DFT results

Crystal	System	Functional	Remark	ε(+2/+1) − E_VBM, 4H-SiC [eV]	ε(+1/-1) − E_VBM, 4H-SiC [eV]
Si vacancy near the interface of nitrided SiO2 on the polar faces of 4H-SiC	3.2 Å into 4H-SiC from interface 1, Si face (0001) of 4H-SiC against nitrided SiO2	HSE06	one site in one model; the defect moves or rebonds away from this site; its rebonding leaves an atom further out short of a bond; this method missed its lab check	1.01	2.01